Calculated properties

Q: What does ωB97M-V//ωB97X-D3(BJ) give for the dissociation of an isolated BiCl$_2$ molecule into BiCl and Cl⁻ upon capture of a free electron (remark: not checked against measurements)?
A: The thermochemical threshold E$_{th}$(0 K) is -0.83 eV.

Task: estimate the PBE0-D3(BJ)//ωB97X-D3(BJ) result for the gas-phase DEA channel Bi(SH)$_3$ + e⁻ → Bi(SH)$_2$⁻ + SH (remark: not checked against measurements).
Answer: thermochemical threshold E$_{th}$(0 K) 0.40 eV

Q: What does B2GP-PLYP-D3(BJ)//ωB97X-D3(BJ) give for the gas-phase dissociative ionization e⁻ + WF3Cl → WF3 + Cl⁺ + 2 e⁻ (remark: not checked against measurements; a ground state's spin is unsure)?
A: The thermochemical threshold E$_{th}$(0 K) is 16.78 eV.

Task: estimate the r2SCAN-D4//ωB97X-D3(BJ) result for the gas-phase ion-pair formation e⁻ + COI2 → CI2⁺ + O⁻ + e⁻ (remark: not checked against measurements).
Answer: thermochemical threshold E$_{th}$(0 K) 13.93 eV

Task: estimate the ωB97M-V//ωB97X-D3(BJ) result for dissociative electron capture by gaseous RuO(OH) to give Ru(OH)⁻ and atomic oxygen (remark: not checked against measurements; a ground state's spin is unsure).
Answer: thermochemical threshold E$_{th}$(0 K) 4.24 eV

Task: estimate the ωB97M-V//ωB97X-D3(BJ) result for the dissociation of an isolated ZrCl$_3$(NC$_4$H$_8$) molecule into ZrCl$_2$(NC$_4$H$_8$) and Cl⁻ upon capture of a free electron (ligand: pyrrolidino) (remark: not checked against measurements).
Answer: thermochemical threshold E$_{th}$(0 K) 1.43 eV

Task: estimate the CCSD(T)//ωB97X-D3(BJ) result for ion-pair production in the gas phase (e + CF$_3$CHFCHF$_2$ → CHF$_2$⁺ + CF$_3$CHF⁻ + e) (parent molecule: 1,1,1,2,3,3-hexafluoropropane) (remark: not checked against measurements).
Answer: thermochemical threshold E$_{th}$(0 K) 11.14 eV

Q: What does PBE0-D3(BJ)//ωB97X-D3(BJ) give for the gas-phase dissociative electron attachment e⁻ + SH(NMe2) → S(NMe2) + H⁻ (remark: not checked against measurements)?
A: The thermochemical threshold E$_{th}$(0 K) is 2.20 eV.

Task: estimate the PBE0-D3(BJ)//ωB97X-D3(BJ) result for the gas-phase electron-impact dissociative ionization Rh(PH$_3$) + e⁻ → PH$_3$⁺ + Rh + 2e⁻ (remark: not checked against measurements; a ground state's spin is unsure; an atom's spin-orbit lowering may be too small).
Answer: thermochemical threshold E$_{th}$(0 K) 11.53 eV

Task: estimate the r2SCAN-D4//ωB97X-D3(BJ) result for the gas-phase ion-pair formation e⁻ + SiEtCl3 → SiCl3⁻ + C2H5⁺ + e⁻ (remark: not checked against measurements).
Answer: thermochemical threshold E$_{th}$(0 K) 9.09 eV

Q: What does PBE0-D3(BJ)//ωB97X-D3(BJ) give for the gas-phase dissociative ionization e⁻ + MoCl3(NH2) → MoCl3 + NH2⁺ + 2 e⁻ (remark: not checked against measurements)?
A: The thermochemical threshold E$_{th}$(0 K) is 14.13 eV.

Q: What does CCSD(T)//ωB97X-D3(BJ) give for e + Ga(O)H → O + GaH+ + 2e (dissociative ionization, gas phase) (remark: not checked against measurements)?
A: The thermochemical threshold E$_{th}$(0 K) is 12.91 eV.